Crystal, Symmetry, System, Method, Computed band gap [eV], experiment
Al4N2AsP, P3m1, at 10 gigapascals, vdW-DF-C09, 0.00, -
Ti3V2, R-3m, -, SOGGA11, 0.00, -
SnHgCu2Se4, Pmm2, -, r²SCAN, 0.00, "SnHgCu2Se4 (stannite, I-42m): band gap = 0.17 eV (300 K, direct)"
B2AsSb, R3m, same cell size and shape as B2PSb, PBEsol, 0.44, -
MgPb3S4, P4/mmm, +1% equibiaxial strain in (001), optB86b-vdW, 0.44, -
Pb4AlAu3Sr2, P-4m2, -, PBEsol, 0.00, -
SnCdMg2Se4, Pmm2, -, PBEsol, 0.00, -
TaRuCo2, I4/mmm, -, LDA, 0.00, -
Zn4Au4Sr5BaAs8, C2/m, -, r²SCAN, 0.00, -
Au4Ba3Sr, P3m1, -, HISS, 0.00, -
Ta2Li2SeTe3, P3m1, at 4 gigapascals, TASK, 0.94, -
Zr5Se8Te2, P3m1, -1% equibiaxial strain in (0001), HSE06, 0.00, -